Calculated properties

According to PBEsol, Ir3Cd7 in Im-3m, #229 (-0.5% (111) biaxial strain) has a density of states within about 0.4 eV of the Fermi level of 0.501 states/eV per atom, an energy relative to the unstrained cell of 0.222 meV/atom and a mean in-plane stress, positive in tension of -0.379 GPa.

According to LDA, AgFe2SbTe4 in Ama2, #40 (remark: not the ground state) has a density of states within about 0.4 eV of the Fermi level of 1.132 states/eV per atom, a spin polarisation near the Fermi level of -55.40 % and a largest spin moment on one atom of 2.883 μB.

At the PBEsol level, Sc7Fe2Te2 in Imm2, #44 shows a density of states within about 0.4 eV of the Fermi level of 0.934 states/eV per atom, a spin polarisation near the Fermi level of -1.74 % and a largest spin moment on one atom of 0.183 μB.

According to r²SCAN, Sn4Cd4SeSTe6 in P-1, #2 has a density of states within about 0.4 eV of the Fermi level of 0.153 states/eV per atom.

According to PBEsol, MnFe8Pd2Ni in Pmm2, #25 (+2.4% axial strain in the [001] direction) (remark: doubtful) has a density of states within about 0.4 eV of the Fermi level of 1.115 states/eV per atom, a spin polarisation near the Fermi level of -22.69 %, a largest spin moment on one atom of 2.686 μB, an energy relative to the unstrained cell of 2.831 meV/atom and a uniaxial stress, positive in tension of 3.253 GPa.

At the r²SCAN level, Y4SnPTe2 in Imma, #74 (ordered C2/m structure with 46% unlike-atom pairs) shows a density of states within about 0.4 eV of the Fermi level of 0.301 states/eV per atom and an energy relative to the P2/m order with 46% unlike pairs of 0.646 meV/atom.

At the r²SCAN level, Ti3Ru4Ni2Al3 in P-3m1, #164 (ordered P-3m1 structure with 33% unlike-atom pairs) shows a density of states within about 0.4 eV of the Fermi level of 0.336 states/eV per atom, a spin polarisation near the Fermi level of 19.90 %, a largest spin moment on one atom of 0.426 μB and an energy relative to the P-3m1 order with 67% unlike pairs of -7.943 meV/atom.

At the r²SCAN level, CuAg3V4O12 in Immm, #71 (remark: doubtful: the average over energy may be far from the value at the Fermi level itself, and can even change the other way) shows a density of states within about 0.4 eV of the Fermi level of 0.336 states/eV per atom.